Computed values

(110) face of bare copper, ordered monolayer of the phosphonic acid C8H19O3P (R-PO(OH)2 → RPO3H* + ½ H2, R = octyl), Γ = 4.46 molecules nm⁻², 2/cell; BEEF-vdW on rev-vdW-DF2 geometries (remark: not checked against measurements); bare-surface work function Φ0: 4.65 eV
bare InP(110), surface P atom (bonded to 3 In, and to C of the adsorbate; 0.3 Å below the adsorbate-free surface's top heavy atom) beside reacted InMe3 (split into C2H6In (on In and P) and CH3 (on P)), coverage 0.68 per nm²; PBEsol ΔSCF on r2SCAN+rVV10 geometries (remark: its lab check passed, but had no case like this; other products may be lower); binding energy Eb of the phosphorus 2p3/2 level with respect to the vacuum level of the surface without adsorbates (calibrated to one measured line): 134.01 eV; XPS chemical shift of P 2p3/2 from the substrate component: 0.50 eV
an NbOI2-type monolayer of TaOBrI (Br and I on alternate bridges, with the metals paired across Br), in a form with no polar shift, on the polar form's lattice; PBEsol (remark: not checked against measurements; it has no polar well); relative energy (polar phase set to zero): 0.0 meV per 8-atom cell
corundum (aluminium oxide), copper in an interstitial position, total magnetic moment 1 μB for q = +2 and 0 μB for q = +1; HISS (remark: this method missed its lab check); double donor level (+2/+1) above Ev: 3.43 eV; double donor level (+2/+1) below Ec: 6.01 eV
α-aluminum trifluoride, vanadium substitutional on aluminum; DD-RSH-CAM (remark: a further charge may be stable; the carriers may be the host's own; a charge may not be stable; this method missed its lab check); highest stable charge q: 2 e
reaction Hf(MeCp)(NH3)* → Hf(NH3)* + (MeCp)* on Hf/N-terminated HfN(100); r2SCAN+rVV10//rev-vdW-DF2 (remark: this method puts whole depositions too far uphill); ΔE_rxn (species adsorbed separately): 0.67 eV
the gas-phase protolysis Si(CH3)2(NH2)2 + NH3 → Si(CH3)(NH2)3 + CH4; ωB97X-D3(BJ); R_Si–C (reacting bond in reactant 1): 1.87 Å; Mayer bond order of the reacting Si-C bond in the first reactant: 1.11; Hirshfeld partial charge on the Si atom of the first reactant: 0.43 e; H–N bond length (reacting bond, second reactant): 1.01 Å; MBO(H–N) for the reacting bond in the second reactant: 1.00
amorphous In-Ga-Zn oxide (In:Ga:Zn = 10:1:1), O atom (of a hydroxyl; neighbours In at 2.16 Å (which has 5 O), In at 2.29 Å (6 O), In at 2.46 Å (6 O); H at 0.972 Å; 0.97 Å from the defect) at interstitial H (charge +1; as a hydroxyl; nearest metals In at 2.7 Å, In at 2.7 Å, In at 2.7 Å, In at 3.2 Å and In at 3.2 Å), 1 eV broadening, energy scale calibrated to ZnO's measured peak; LAK with a full core hole on r2SCAN geometries (remark: such values missed their lab check; a learned potential made the glass; the structure isn't a minimum in HSE06); photon energy at which the O K-edge absorption cross section first reaches 0.25 Mb: 533.57 eV; spectral centroid Ec of the oxygen K-edge absorption in the range 528 to 548 eV: 539.05 eV; X-ray absorption peak energy Ep (O K edge, 1st of 2 peaks): 535.4 eV; O K-edge absorption peak energy (2nd of 2 peaks): 539.8 eV